Simulation summary

rigid-ion Morse (force field) run on ordered Sn0.5Si0.25Ge0.25O2 in Immm finished: G_Hill = 129.4 GPa, VRH Young's modulus = 331.8 GPa, highest Γ-point phonon frequency of the simulation cell = 939.5 cm^-1, ΔH_mix relative to SnGeO4 (Cmmm) and SnSiO4 (Cmmm) = 7.380 meV/atom, Poisson's ratio ν_H in the Hill approximation = 0.282, longitudinal acoustic velocity (polycrystalline average) = 8.272 km/s
vdW-DF-C09 run on CsRbHfF6 in P3m1 finished: G_Hill = 17.30 GPa, VRH Young's modulus = 44.96 GPa, highest Γ-point phonon frequency of the simulation cell = 584.7 cm^-1, ΔH_mix relative to Cs2HfF6 (P-3m1) and Rb2HfF6 (P-3m1) = 5.696 meV/atom, Poisson's ratio ν_H in the Hill approximation = 0.299, longitudinal acoustic velocity (polycrystalline average) = 3.321 km/s
SevenNet-0 (machine-learned potential) run on SnSiGe2O8 in P2/m finished: G_Hill = 116.9 GPa, VRH Young's modulus = 298.1 GPa, highest Γ-point phonon frequency of the simulation cell = 829.8 cm^-1, ΔH_mix relative to SnSi3O8 (P2/m) and SnGe3O8 (P2/m) = 11.99 meV/atom
SevenNet-0 (machine-learned potential) run on ordered Al0.75In0.25P in P-43m finished: G_Hill = 33.09 GPa, VRH Young's modulus = 87.32 GPa, ΔH_mix relative to AlP (F-43m) and InP (F-43m) = 7.428 meV/atom, Poisson's ratio ν_H in the Hill approximation = 0.319, Vickers hardness H_V from an empirical formula = 4.997 GPa, longitudinal acoustic velocity (polycrystalline average) = 6.447 km/s
SevenNet-0 (machine-learned potential) run on MgPbSSe in R3m finished: G_Hill = 25.48 GPa, VRH Young's modulus = 66.86 GPa, C11 = 83.83 GPa, C12 = 40.08 GPa, C13 = 45.18 GPa, C33 = 111.1 GPa
PBEsol+D3(BJ) run on zinc-blende MgO finished: G_Hill = 41.36 GPa, VRH Young's modulus = 111.7 GPa, C11 = 145.3 GPa, C12 = 113.7 GPa, C44 = 76.89 GPa [measured: MgO (NaCl type, Fm-3m): Young's modulus = 310 GPa (polycrystal); MgO (cubic, Fm-3m): shear modulus = 128 GPa (polycrystal, 293 K)]
PET-MAD-S 1.6 (machine-learned potential) run on TaMoC2 in P-6m2 finished: G_Hill = 161.9 GPa, VRH Young's modulus = 400.1 GPa, C11 = 490.5 GPa, C12 = 127.2 GPa, C13 = 112.3 GPa, C33 = 588.6 GPa
PET-OMat-S (machine-learned potential) run on ordered InSb0.75As0.25 in P-43m finished: G_Hill = 18.73 GPa, VRH Young's modulus = 48.09 GPa, ΔH_mix relative to InSb (F-43m) and InAs (F-43m) = 10.79 meV/atom, Poisson's ratio ν_H in the Hill approximation = 0.283, Vickers hardness H_V from an empirical formula = 2.829 GPa, longitudinal acoustic velocity (polycrystalline average) = 3.397 km/s
PET-OMAD-S+D3(BJ) (machine-learned potential) run on ordered In0.4Ga0.6P in R3m finished: G_Hill = 36.51 GPa, VRH Young's modulus = 94.54 GPa, C11 = 130.8 GPa, C12 = 50.94 GPa, C13 = 44.35 GPa, C33 = 150.6 GPa
PET-OMAD-S (machine-learned potential) run on ordered GaP0.5Sb0.5 in C2 finished: G_Hill = 34.28 GPa, VRH Young's modulus = 86.62 GPa, Poisson's ratio ν_H in the Hill approximation = 0.264, longitudinal acoustic velocity (polycrystalline average) = 4.597 km/s, polycrystalline shear wave velocity = 2.605 km/s, Debye temperature from elastic constants = 298.9 K
GGA-PBEsol run on zinc-blende Si0.5Ge0.5 finished: G_Hill = 54.82 GPa, VRH Young's modulus = 132.8 GPa, C11 = 131.6 GPa, C12 = 49.12 GPa, C44 = 66.33 GPa, Poisson's ratio ν_H in the Hill approximation = 0.211
SevenNet-0 (machine-learned potential) run on MgGeAs2 in I-42d finished: G_Hill = 14.68 GPa, VRH Young's modulus = 40.03 GPa, C11 = 67.37 GPa, C12 = 46.29 GPa, C13 = 39.76 GPa, C33 = 56.81 GPa